tetragonal Ag4AuSr2Zn3 (#115) by r²SCAN => magnitude of e²qQ/h at the Au site 112 MHz, highest NQR transition frequency for Au 55.9 MHz
Ti3IrPtIn3 (P-6) by r²SCAN => magnitude of e²qQ/h at the Ir site 247 MHz, highest NQR transition frequency for Ir 130 MHz, electric field gradient Vzz at Pt 8.43 ×10²¹ V/m², (Vxx − Vyy)/Vzz at the Pt site 0.24
hexagonal Ir3Ta (#194) by r²SCAN => magnitude of e²qQ/h at the Ir site 233 MHz, highest NQR transition frequency for Ir 121 MHz
CaLaMg (P4/nmm) by r²SCAN => magnitude of e²qQ/h at the Mg site 0.217 MHz, highest NQR transition frequency for Mg 0.065 MHz
tetragonal Ge4IrLa2Rh3 (#115) by r²SCAN => magnitude of e²qQ/h at the Ir site 106 MHz, highest NQR transition frequency for Ir 53.0 MHz
tetragonal Ca2IrRh3Sn4 (#115) by r²SCAN => magnitude of e²qQ/h at the Ir site 173 MHz, highest NQR transition frequency for Ir 86.6 MHz
CsAuSe3 (C2/c) by r²SCAN+rVV10 => magnitude of e²qQ/h at the Au site 625 MHz, highest NQR transition frequency for Au 313 MHz
monoclinic CaIrY3 (#11) by r²SCAN => magnitude of e²qQ/h at the Ir site 462 MHz, highest NQR transition frequency for Ir 241 MHz
monoclinic Au8Mg2V (#12) by r²SCAN => magnitude of e²qQ/h at the V site 1.77 MHz, highest NQR transition frequency for V 0.366 MHz
hexagonal GaGe2Hf3Ir3 (#189) by r²SCAN => magnitude of e²qQ/h at the Ir site 129 MHz, highest NQR transition frequency for Ir 65.2 MHz
MnAuAl2 (P4/mmm) by r²SCAN => magnitude of e²qQ/h at the Au site 173 MHz, highest NQR transition frequency for Au 86.5 MHz
triclinic Ac2AgIrO8 (#2) by r²SCAN => magnitude of e²qQ/h at the Ir site 318 MHz, highest NQR transition frequency for Ir 168 MHz
monoclinic Cu2HgS3SeSi (#8) by r²SCAN => magnitude of e²qQ/h at the Hg site 148 MHz, highest NQR transition frequency for Hg 77.9 MHz, (Vxx − Vyy)/Vzz at the Si site 0.68
orthorhombic IrSi2Sr (#63) by r²SCAN => magnitude of e²qQ/h at the Ir site 250 MHz, highest NQR transition frequency for Ir 138 MHz
hexagonal GeOsSc (#189) by r²SCAN => magnitude of e²qQ/h at the Os site 486 MHz, highest NQR transition frequency for Os 247 MHz
tetragonal F4HgRb2 (#139) by r²SCAN => magnitude of e²qQ/h at the Hg site 96.9 MHz, highest NQR transition frequency for Hg 48.5 MHz
Sc2IrAl3 (R-3m) by r²SCAN => magnitude of e²qQ/h at the Ir site 102 MHz, highest NQR transition frequency for Ir 50.9 MHz
rhombohedral BaLa2Ru (#160) by r²SCAN => magnitude of e²qQ/h at the Ru site 52.8 MHz, highest NQR transition frequency for Ru 15.8 MHz
orthorhombic CaIrMg4 (#51) by r²SCAN => magnitude of e²qQ/h at the Ir site 149 MHz, highest NQR transition frequency for Ir 74.7 MHz
monoclinic HgO8Re2Sr (#12) by r²SCAN+rVV10 => magnitude of e²qQ/h at the Hg site 13.3 MHz, highest NQR transition frequency for Hg 6.68 MHz, electric field gradient Vzz at Re -1.04 ×10²¹ V/m², (Vxx − Vyy)/Vzz at the Re site 0.26, magnitude of e²qQ/h at the Re site 48.9 MHz, highest NQR transition frequency for Re 14.5 MHz
ZrRuPtIn (I-4m2) by r²SCAN => magnitude of e²qQ/h at the Ru site 13.3 MHz, highest NQR transition frequency for Ru 4.00 MHz, electric field gradient Vzz at Pt 8.93 ×10²¹ V/m², (Vxx − Vyy)/Vzz at the Pt site 0.00
trigonal Cl6CsHgSc (#149) by r²SCAN+rVV10 => magnitude of e²qQ/h at the Hg site 19.3 MHz, highest NQR transition frequency for Hg 9.63 MHz
Fe2CoAuN (P4/mmm) by r²SCAN => magnitude of e²qQ/h at the N site 0.134 MHz
orthorhombic Au4Ba2Ge5 (#69) by r²SCAN => magnitude of e²qQ/h at the Au site 179 MHz, highest NQR transition frequency for Au 99.5 MHz